DFT results

β-Si3N4(0001) with 6.0 OH and 6.0 NH per nm², bis(ethylcyclopentadienyl)ruthenium adsorbed on a full inhibitor layer of (dimethylamino)trimethylsilane (bound by SiMe3(NMe2) + H* → SiC3H9* + C2H7N; 2.0 per nm²), 1.50 nm² cell | r²SCAN+rVV10 (remark: not checked against measurements; the slab has a lower form) | molecular ΔE_ads (negative for binding): -0.64 eV
amorphous Al2O3 with 7.2 OH per nm², MoO2Cl2 adsorbed on a full inhibitor layer of methanesulfonic acid (bound by MeSO3H + OH* → CH3SO3* + H2O; 3.6 per nm²), 1.11 nm² cell | rev-vdW-DF2//r²SCAN+rVV10 (remark: not checked against measurements; one patch of a glass that a learned potential made; the slab has a lower form) | molecular ΔE_ads (negative for binding): -0.69 eV
amorphous SiO2 surface bearing 4.1 OH groups per nm², (1,3-cyclohexadiene)(p-cymene)ruthenium adsorbed on a full inhibitor layer of (dimethylamino)trimethylsilane (bound by SiMe3(NMe2) + H* → SiC3H9* + C2H7N; 2.8 per nm²), simulation cell cross-section 1.45 nm² | r²SCAN+rVV10 (remark: not checked against measurements; one patch of a glass that a learned potential made; the slab has a lower form) | molecular ΔE_ads (negative for binding): -0.68 eV
clean molybdenum (110) surface, acetylacetone (enol) adsorbed, simulation cell cross-section 1.12 nm² | r²SCAN+rVV10 | molecular ΔE_ads (negative for binding): -2.92 eV
clean ruthenium (0001) surface, pinacolborane adsorbed, simulation cell cross-section 1.01 nm² | r²SCAN+rVV10 | molecular ΔE_ads (negative for binding): -0.66 eV
bare (100)-oriented Si0.5Ge0.5 surface reconstructed into a p(2×2) pattern of tilted dimers, (tert-butyl)phosphine adsorbed, simulation cell cross-section 1.22 nm² | HSE06-D3(BJ)//r²SCAN+rVV10 (remark: not checked against measurements; one random arrangement of the alloy) | molecular ΔE_ads (negative for binding): -1.97 eV
amorphous HfO2 surface bearing 6.7 OH groups per nm², bis(cyclopentadienyl)dimethylhafnium adsorbed, simulation cell cross-section 1.19 nm² | ωB97M-V//r²SCAN+rVV10 (remark: not checked against measurements; one patch of a glass that a learned potential made) | molecular ΔE_ads (negative for binding): -1.31 eV
bare TiN(100), bis(ethylcyclopentadienyl)ruthenium adsorbed on a full inhibitor layer of 3-hexyne (bound by hexyne → C6H9* + ½ H2; 2.8 per nm²), 1.78 nm² cell | optB88-vdW//r²SCAN+rVV10 (remark: not checked against measurements; its electronic state is in doubt) | molecular ΔE_ads (negative for binding): -0.92 eV
bare W(110), MoCl5 adsorbed on a full inhibitor layer of benzotriazole (bound by benzotriazole → C6H5N3*; 2.0 per nm²), 1.48 nm² cell | rev-vdW-DF2//r²SCAN+rVV10 (remark: not checked against measurements) | molecular ΔE_ads (negative for binding): -1.77 eV
bare Co(0001), tetrakis(dimethylamido)hafnium adsorbed on a full inhibitor layer of ethanol (bound by EtOH → C2H5O* + ½ H2; 5.4 per nm²), less one molecule per cell,, 1.47 nm² cell | rev-vdW-DF2//r²SCAN+rVV10 (remark: not checked against measurements; the reference layer relaxed to a lower form) | molecular ΔE_ads (negative for binding): -0.55 eV
clean copper (111) surface, tricarbonyl(trimethylenemethane)ruthenium adsorbed on a full inhibitor layer of 1-hexyne (bound by BuCCH → C6H9* + ½ H2; 6.1 per nm²), simulation cell cross-section 1.48 nm² | r²SCAN+rVV10 (remark: not checked against measurements) | molecular ΔE_ads (negative for binding): -0.31 eV
amorphous TiO2 surface bearing 4.1 OH groups per nm², MoCl5 adsorbed on a full inhibitor layer of butylphosphonic acid (bound by BuPO3H2 + OH* → PC4H10O3* + H2O; 3.4 per nm²), less one molecule per cell,, simulation cell cross-section 1.46 nm² | rev-vdW-DF2//r²SCAN+rVV10 (remark: not checked against measurements; one patch of a glass that a learned potential made; the reference layer relaxed to a lower form) | molecular ΔE_ads (negative for binding): -1.08 eV
(0001) face of 4H-SiC with a single hydrogen atom on every outermost silicon, (dimethylamino)trimethylsilane adsorbed, simulation cell cross-section 0.98 nm² | rev-vdW-DF2//r²SCAN+rVV10 (remark: not checked against measurements; on the hexagonally stacked one of this polytype's two terraces) | molecular ΔE_ads (negative for binding): -0.41 eV